r2SCAN with a full core hole run on amorphous Ga-Zn oxide (Ga:Zn = 1:1), O atom (neighbours Ga at 1.94 Å (which has 4 O), Zn at 2.01 Å (4 O), Zn at 2.04 Å (4 O), Ga at 2.14 Å (4 O); 2.61 Å from the defect) at an O vacancy (charge 0; the missing O was bonded to 3 Ga; nearest metals Ga at 1.6 Å, Ga at 1.7 Å, Ga at 2.4 Å, Zn at 3.0 Å and Zn at 3.4 Å), 1 eV broadening, energy scale calibrated to ZnO's measured peak (remark: such values missed their lab check; a learned potential made the glass) finished: X-ray absorption onset E_onset at the O K edge (0.25 Mb criterion) = 532.34 eV, O K-edge XAS centroid (528–548 eV) = 538.69 eV, X-ray absorption peak energy Ep (O K edge, 1st of 2 peaks) = 533.9 eV, hν at the 2nd of 2 O K-edge absorption maxima = 543.1 eV
r2SCAN with a full core hole run on amorphous InGaZnO₄ quenched at 3 K/ps, O atom (neighbours Ga at 1.84 Å (which has 4 O), In at 2.16 Å (4 O), In at 2.19 Å (6 O), In at 2.44 Å (6 O); 2.66 Å from the defect) at an O vacancy (charge +2; the missing O was bonded to 2 In, 1 Ga and 1 Zn; nearest metals Zn at 2.3 Å, Ga at 2.3 Å, In at 2.4 Å, In at 2.4 Å and Zn at 3.7 Å), broadened by 1 eV, energy scale aligned to the experimental peak of ZnO (remark: such values missed their lab check; a learned potential made the glass) finished: X-ray absorption onset E_onset at the O K edge (0.25 Mb criterion) = 532.06 eV, O K-edge XAS centroid (528–548 eV) = 538.63 eV, X-ray absorption peak energy Ep (O K edge, 1st of 2 peaks) = 533.7 eV, hν at the 2nd of 2 O K-edge absorption maxima = 536.2 eV
LAK with a full core hole on r2SCAN geometries run on amorphous In-Ga oxide (In:Ga = 1:2), O atom (neighbours Ga at 1.85 Å (which has 4 O), In at 2.09 Å (6 O), In at 2.14 Å (5 O)), defect-free, quenched sample 1, 1 eV broadening, energy scale calibrated to ZnO's measured peak (remark: such values missed their lab check; a learned potential made the glass) finished: X-ray absorption onset E_onset at the O K edge (0.25 Mb criterion) = 532.12 eV, O K-edge XAS centroid (528–548 eV) = 538.41 eV, X-ray absorption peak energy Ep (O K edge, 1st of 2 peaks) = 533.6 eV, hν at the 2nd of 2 O K-edge absorption maxima = 536.9 eV
r2SCAN with half a core hole run on a-In-Ga-O (cation ratio In:Ga = 1:1), O atom (neighbours In at 2.04 Å (which has 5 O), In at 2.07 Å (5 O), In at 2.10 Å (5 O); 2.58 Å from the defect) at an O vacancy (charge +2; the missing O was bonded to 3 In and 1 Ga; nearest metals In at 2.4 Å, In at 2.5 Å, Ga at 2.7 Å, In at 2.7 Å and Ga at 3.2 Å), broadened by 1 eV, energy scale aligned to the experimental peak of ZnO (remark: such values missed their lab check; a learned potential made the glass; the structure isn't a minimum in HSE06) finished: X-ray absorption onset E_onset at the O K edge (0.25 Mb criterion) = 531.17 eV, O K-edge XAS centroid (528–548 eV) = 538.54 eV, X-ray absorption peak energy Ep (O K edge, 1st of 4 peaks) = 533.8 eV, hν at the 2nd of 4 O K-edge absorption maxima = 535.4 eV, position of the 3rd of 4 oxygen K-edge X-ray absorption peaks = 539.1 eV, energy of the 4th of 4 peaks in the oxygen K-edge X-ray absorption spectrum = 546.4 eV
r2SCAN with half a core hole run on a-In-Ga-O (cation ratio In:Ga = 2:1), O atom (of those within 4 Å) whose 1s level changes most at an O vacancy (charge 0) (remark: such values missed their lab check; a learned potential made the glass; some sites may ionize in a larger cell; some sites aren't minima in HSE06; some sites include a lasting rearrangement of the glass) finished: onset energy of oxygen K-shell absorption (0.25 Mb crossing, 1 eV spectral broadening, calibrated with the measured ZnO peak, average of the 8 atoms with bonds to 3 In and 1 Ga) = 531.30 eV, mean O K-edge absorption onset over the 3 sites bonded to 4 In (cross-section threshold 0.25 Mb, 1 eV broadening, calibrated to the measured ZnO peak) = 531.01 eV, onset energy of oxygen K-shell absorption (0.25 Mb crossing, 1 eV spectral broadening, calibrated with the measured ZnO peak, average of the 5 atoms with bonds to 1 In and 2 Ga) = 532.02 eV, spectral center of mass of the oxygen K-edge XAS within 528–548 eV, after 1 eV broadening and alignment to the measured ZnO peak, mean over 29 sites = 538.56 eV, centre of gravity of the oxygen K-edge X-ray absorption from 528 to 548 eV, with 1 eV broadening and the energy scale set by the measured ZnO peak, smallest of 29 site values = 537.61 eV, O K-edge absorption centroid (528–548 eV, 1 eV broadening, calibrated to the measured ZnO peak, maximum over 29 sites) = 539.12 eV
r2SCAN with a full core hole run on a-Ga-Zn-O (cation ratio Ga:Zn = 1:2), O atom (neighbours Ga at 1.83 Å (which has 4 O), Ga at 1.84 Å (4 O), Zn at 1.97 Å (4 O)), no defects, quench #2, broadening = 1 eV, energy calibrated to expt. ZnO peak (remark: such values missed their lab check; a learned potential made the glass) finished: X-ray absorption onset E_onset at the O K edge (0.25 Mb criterion) = 532.74 eV, O K-edge XAS centroid (528–548 eV) = 538.95 eV, X-ray absorption peak energy Ep (O K edge, 1st of 3 peaks) = 535.5 eV, hν at the 2nd of 3 O K-edge absorption maxima = 537.2 eV, position of the 3rd of 3 oxygen K-edge X-ray absorption peaks = 544.8 eV